tetragonal platinum gallium phosphide Pt5GaP [No. 123], r2SCAN-optimized geometry / r²SCAN + Boltzmann transport with a constant relaxation time (remark: this method missed its lab check on Hall coefficients for a constant mean free path; the lattice has imaginary phonons at 295 K in one or more functionals; a component's sign depends on the scattering that is assumed) / ordinary Hall coefficient for B ∥ a and ω_cτ ≪ 1 at 295 K (R_H < 0 for electrons): 8.52 ×10⁻¹⁰ m³/C / low-field ordinary Hall coefficient R_H at 295 K for B ∥ c: 10.9 ×10⁻¹⁰ m³/C / orientationally averaged weak-field ordinary Hall coefficient at 295 K: 9.32 ×10⁻¹⁰ m³/C
tetragonal Zr-Ti-Ga compound ZrTi2Ga4 [No. 139], r2SCAN-optimized geometry / r²SCAN + Boltzmann transport with a constant relaxation time (remark: this method missed its lab check on Hall coefficients for a constant mean free path; so anisotropic that a polycrystal's value can lie far from the mean) / ordinary Hall coefficient for B ∥ a and ω_cτ ≪ 1 at 295 K (R_H < 0 for electrons): 3.13 ×10⁻¹⁰ m³/C / low-field ordinary Hall coefficient R_H at 295 K for B ∥ c: 4.16 ×10⁻¹⁰ m³/C / orientationally averaged weak-field ordinary Hall coefficient at 295 K: 3.47 ×10⁻¹⁰ m³/C
tetragonal zirconium titanium arsenide ZrTiAs [No. 139], r2SCAN-optimized geometry / PBEsol + Boltzmann transport with a constant mean free path (remark: the same calculation in r2SCAN missed its lab check; so anisotropic that a polycrystal's value can lie far from the mean) / ordinary Hall coefficient for B ∥ a and ω_cτ ≪ 1 at 295 K (R_H < 0 for electrons): 6.74 ×10⁻¹⁰ m³/C / low-field ordinary Hall coefficient R_H at 295 K for B ∥ c: 0.890 ×10⁻¹⁰ m³/C / orientationally averaged weak-field ordinary Hall coefficient at 295 K: 4.79 ×10⁻¹⁰ m³/C
hexagonal barium titanium selenide BaTiSe3 [No. 194], r2SCAN-optimized geometry / PBEsol + Boltzmann transport with a constant relaxation time (remark: the same calculation in r2SCAN missed its lab check on Hall coefficients for a constant mean free path; without dispersion, so weakly bound layers or chains may lie too far apart; so anisotropic that a polycrystal's value can lie far from the mean) / ordinary Hall coefficient for B ∥ a and ω_cτ ≪ 1 at 295 K (R_H < 0 for electrons): 4.81 ×10⁻¹⁰ m³/C / low-field ordinary Hall coefficient R_H at 295 K for B ∥ c: 100 ×10⁻¹⁰ m³/C / orientationally averaged weak-field ordinary Hall coefficient at 295 K: 36.6 ×10⁻¹⁰ m³/C
γ-ZrH, r2SCAN-optimized geometry / r²SCAN + Boltzmann transport with a constant mean free path (remark: this method missed its lab check; the mean Hall coefficient's sign depends on the scattering that is assumed; the bands' parts of the mean Hall coefficient nearly cancel, so unequal scattering could change even its sign; so anisotropic that a polycrystal's value can lie far from the mean) / ordinary Hall coefficient for B ∥ a and ω_cτ ≪ 1 at 295 K (R_H < 0 for electrons): -1.02 ×10⁻¹⁰ m³/C / low-field ordinary Hall coefficient R_H at 295 K for B ∥ c: 1.69 ×10⁻¹⁰ m³/C / orientationally averaged weak-field ordinary Hall coefficient at 295 K: -0.118 ×10⁻¹⁰ m³/C
Bi2Te3-type In2Te3, r2SCAN-optimized geometry / HSE06 + Boltzmann transport with a constant relaxation time (remark: the same calculation in r2SCAN missed its lab check on Hall coefficients for a constant mean free path; without dispersion, so weakly bound layers or chains may lie too far apart; so anisotropic that a polycrystal's value can lie far from the mean) / ordinary Hall coefficient for B ∥ a and ω_cτ ≪ 1 at 295 K (R_H < 0 for electrons): -79.8 ×10⁻¹⁰ m³/C / low-field ordinary Hall coefficient R_H at 295 K for B ∥ c: -91.7 ×10⁻¹⁰ m³/C / orientationally averaged weak-field ordinary Hall coefficient at 295 K: -83.8 ×10⁻¹⁰ m³/C
hexagonal Ca-Ga compound CaGa2 [No. 194], r2SCAN-optimized geometry / r²SCAN + SOC + Boltzmann transport with a constant mean free path (remark: the same calculation in r2SCAN missed its lab check; the mean Hall coefficient's sign depends on the scattering that is assumed) / ordinary Hall coefficient for B ∥ a and ω_cτ ≪ 1 at 295 K (R_H < 0 for electrons): -0.802 ×10⁻¹⁰ m³/C / low-field ordinary Hall coefficient R_H at 295 K for B ∥ c: -18.7 ×10⁻¹⁰ m³/C / orientationally averaged weak-field ordinary Hall coefficient at 295 K: -6.77 ×10⁻¹⁰ m³/C
orthorhombic platinum nickel germanide Pt2NiGe [No. 69], structure optimized with r2SCAN, axes chosen so that c > b > a / PBEsol + Boltzmann transport with a constant relaxation time (remark: the same calculation in r2SCAN missed its lab check on Hall coefficients for a constant mean free path; the mean Hall coefficient's sign depends on the scattering that is assumed) / ordinary Hall coefficient for B ∥ a and ω_cτ ≪ 1 at 295 K (R_H < 0 for electrons): 6.88 ×10⁻¹⁰ m³/C / ordinary R_H (B ∥ b, B → 0, 295 K): 0.157 ×10⁻¹⁰ m³/C / low-field ordinary Hall coefficient R_H at 295 K for B ∥ c: -12.2 ×10⁻¹⁰ m³/C / orientationally averaged weak-field ordinary Hall coefficient at 295 K: -1.71 ×10⁻¹⁰ m³/C
D022 Al3Nb / RPBE + Boltzmann transport with electron-phonon scattering (remark: the same calculation in r2SCAN missed its lab check on Hall coefficients for a constant mean free path; the functionals disagree on the Hall coefficient's sign) / ordinary Hall coefficient for B ∥ a and ω_cτ ≪ 1 at 295 K (R_H < 0 for electrons): -47.9 ×10⁻¹⁰ m³/C / low-field ordinary Hall coefficient R_H at 295 K for B ∥ c: 114 ×10⁻¹⁰ m³/C / orientationally averaged weak-field ordinary Hall coefficient at 295 K: 6.20 ×10⁻¹⁰ m³/C
tetragonal Ta-Be compound Ta3Be2 [No. 127], r2SCAN-optimized geometry / PBEsol + Boltzmann transport with a constant relaxation time (remark: the same calculation in r2SCAN missed its lab check on Hall coefficients for a constant mean free path) / ordinary Hall coefficient for B ∥ a and ω_cτ ≪ 1 at 295 K (R_H < 0 for electrons): 0.531 ×10⁻¹⁰ m³/C / low-field ordinary Hall coefficient R_H at 295 K for B ∥ c: 1.67 ×10⁻¹⁰ m³/C / orientationally averaged weak-field ordinary Hall coefficient at 295 K: 0.909 ×10⁻¹⁰ m³/C
hexagonal lutetium nickel arsenide Lu2Ni12As7 [No. 174], r2SCAN-optimized geometry / r²SCAN + Boltzmann transport with a constant mean free path (remark: this method missed its lab check; so anisotropic that a polycrystal's value can lie far from the mean) / ordinary Hall coefficient for B ∥ a and ω_cτ ≪ 1 at 295 K (R_H < 0 for electrons): 5.08 ×10⁻¹⁰ m³/C / low-field ordinary Hall coefficient R_H at 295 K for B ∥ c: 16.2 ×10⁻¹⁰ m³/C / orientationally averaged weak-field ordinary Hall coefficient at 295 K: 8.80 ×10⁻¹⁰ m³/C
LuPb3 [Pm-3m] / r²SCAN + Boltzmann transport with electron-phonon scattering (remark: this method missed its lab check on Hall coefficients for a constant mean free path; the phonons aren't converged) / ordinary low-field Hall coefficient R_H at 295 K (negative for electrons): 0.687 ×10⁻¹⁰ m³/C / phonon-limited μ_H(295 K): 2.2 cm²/(V s)
monoclinic W-Al compound WAl4 [No. 8], after r2SCAN structural relaxation, unit cell with c < a < b / HSE06 + Boltzmann transport with a constant mean free path (remark: the same calculation in r2SCAN missed its lab check; the mean Hall coefficient's sign depends on the scattering that is assumed; so anisotropic that a polycrystal's value can lie far from the mean) / orientationally averaged weak-field ordinary Hall coefficient at 295 K: 3.45 ×10⁻¹⁰ m³/C
hexagonal zirconium antimonide Zr5Sb4 [No. 193], r2SCAN-optimized geometry / r²SCAN + Boltzmann transport with a constant mean free path (remark: this method missed its lab check; the mean Hall coefficient's sign depends on the scattering that is assumed; the bands' parts of the mean Hall coefficient nearly cancel, so unequal scattering could change even its sign; so anisotropic that a polycrystal's value can lie far from the mean) / ordinary Hall coefficient for B ∥ a and ω_cτ ≪ 1 at 295 K (R_H < 0 for electrons): -5.70 ×10⁻¹⁰ m³/C / low-field ordinary Hall coefficient R_H at 295 K for B ∥ c: 16.3 ×10⁻¹⁰ m³/C / orientationally averaged weak-field ordinary Hall coefficient at 295 K: 1.64 ×10⁻¹⁰ m³/C
cubic Tl [No. 225], r2SCAN-optimized geometry / r²SCAN + SOC + Boltzmann transport with a constant relaxation time (remark: the same calculation in r2SCAN missed its lab check on Hall coefficients for a constant mean free path; the lattice has imaginary phonons at 295 K in one or more functionals) / ordinary low-field Hall coefficient R_H at 295 K (negative for electrons): -0.200 ×10⁻¹⁰ m³/C
hexagonal barium silicide BaSi2 [No. 191], r2SCAN-optimized geometry / PBEsol + Boltzmann transport with a constant relaxation time (remark: the same calculation in r2SCAN missed its lab check on Hall coefficients for a constant mean free path; the lattice has imaginary phonons at 295 K in one or more functionals; so anisotropic that a polycrystal's value can lie far from the mean) / ordinary Hall coefficient for B ∥ a and ω_cτ ≪ 1 at 295 K (R_H < 0 for electrons): -1.09 ×10⁻¹⁰ m³/C / low-field ordinary Hall coefficient R_H at 295 K for B ∥ c: -0.692 ×10⁻¹⁰ m³/C / orientationally averaged weak-field ordinary Hall coefficient at 295 K: -0.958 ×10⁻¹⁰ m³/C
orthorhombic molybdenum carbide Mo2C [No. 60], r2SCAN-relaxed structure, a < c < b / LAK + Boltzmann transport with a constant mean free path (remark: the same calculation in r2SCAN missed its lab check) / ordinary Hall coefficient for B ∥ a and ω_cτ ≪ 1 at 295 K (R_H < 0 for electrons): -3.31 ×10⁻¹⁰ m³/C / ordinary R_H (B ∥ b, B → 0, 295 K): 1.39 ×10⁻¹⁰ m³/C / low-field ordinary Hall coefficient R_H at 295 K for B ∥ c: -1.00 ×10⁻¹⁰ m³/C / orientationally averaged weak-field ordinary Hall coefficient at 295 K: -0.976 ×10⁻¹⁰ m³/C
Ca5Si3 [I4/mcm], r2SCAN structure / PBEsol + Boltzmann transport with a constant mean free path (remark: the same calculation in r2SCAN missed its lab check; the structure isn't fully relaxed; the mean Hall coefficient's sign depends on the scattering that is assumed) / ordinary Hall coefficient for B ∥ a and ω_cτ ≪ 1 at 295 K (R_H < 0 for electrons): 29.1 ×10⁻¹⁰ m³/C / low-field ordinary Hall coefficient R_H at 295 K for B ∥ c: -33.3 ×10⁻¹⁰ m³/C / orientationally averaged weak-field ordinary Hall coefficient at 295 K: 8.27 ×10⁻¹⁰ m³/C
pyrite-type SiP2, r2SCAN-optimized geometry / PBEsol + Boltzmann transport with a constant relaxation time (remark: the same calculation in r2SCAN missed its lab check on Hall coefficients for a constant mean free path; the mean Hall coefficient's sign depends on the scattering that is assumed) / ordinary low-field Hall coefficient R_H at 295 K (negative for electrons): -3.79 ×10⁻¹⁰ m³/C
orthorhombic barium copper phosphide BaCu2P4 [No. 70], structure optimized with r2SCAN, axes chosen so that c > b > a / r²SCAN + SOC + Boltzmann transport with a constant relaxation time (remark: the same calculation in r2SCAN missed its lab check on Hall coefficients for a constant mean free path) / ordinary Hall coefficient for B ∥ a and ω_cτ ≪ 1 at 295 K (R_H < 0 for electrons): -13.0 ×10⁻¹⁰ m³/C / ordinary R_H (B ∥ b, B → 0, 295 K): 8.61 ×10⁻¹⁰ m³/C / low-field ordinary Hall coefficient R_H at 295 K for B ∥ c: 4.55 ×10⁻¹⁰ m³/C / orientationally averaged weak-field ordinary Hall coefficient at 295 K: 0.053 ×10⁻¹⁰ m³/C
hexagonal Ba-Ga-Pb compound Ba5Ga5Pb [No. 187], r2SCAN-optimized geometry / LAK + Boltzmann transport with a constant relaxation time (remark: the same calculation in r2SCAN missed its lab check on Hall coefficients for a constant mean free path; may not be converged) / ordinary Hall coefficient for B ∥ a and ω_cτ ≪ 1 at 295 K (R_H < 0 for electrons): 8.15 ×10⁻¹⁰ m³/C / low-field ordinary Hall coefficient R_H at 295 K for B ∥ c: -8.72 ×10⁻¹⁰ m³/C / orientationally averaged weak-field ordinary Hall coefficient at 295 K: 2.53 ×10⁻¹⁰ m³/C
ScAgGe [P-62m], r2SCAN structure / r²SCAN + Boltzmann transport with a constant relaxation time (remark: this method missed its lab check on Hall coefficients for a constant mean free path; the mean Hall coefficient's sign depends on the scattering that is assumed; so anisotropic that a polycrystal's value can lie far from the mean) / ordinary Hall coefficient for B ∥ a and ω_cτ ≪ 1 at 295 K (R_H < 0 for electrons): -3.35 ×10⁻¹⁰ m³/C / low-field ordinary Hall coefficient R_H at 295 K for B ∥ c: 88.3 ×10⁻¹⁰ m³/C / orientationally averaged weak-field ordinary Hall coefficient at 295 K: 27.2 ×10⁻¹⁰ m³/C
C40 VSi2 [P6222], r2SCAN structure / HSE06 + Boltzmann transport with a constant mean free path (remark: the same calculation in r2SCAN missed its lab check) / ordinary Hall coefficient for B ∥ a and ω_cτ ≪ 1 at 295 K (R_H < 0 for electrons): 0.093 ×10⁻¹⁰ m³/C / low-field ordinary Hall coefficient R_H at 295 K for B ∥ c: 3.57 ×10⁻¹⁰ m³/C / orientationally averaged weak-field ordinary Hall coefficient at 295 K: 1.25 ×10⁻¹⁰ m³/C
YCu [Pm-3m], r2SCAN structure / r²SCAN + Boltzmann transport with a constant mean free path (remark: this method missed its lab check) / ordinary low-field Hall coefficient R_H at 295 K (negative for electrons): 1.19 ×10⁻¹⁰ m³/C